- manganese selenide [Amm2]: PBEsol+DMFT maximum dynamically screened moment of a d shell in the paramagnetic state 4.773 μB, largest instantaneous d-electron local moment 4.796 μB
- Ba4 O12 Sn3 Sr1 [Im-3m]: PBEsol a 8.510 angstrom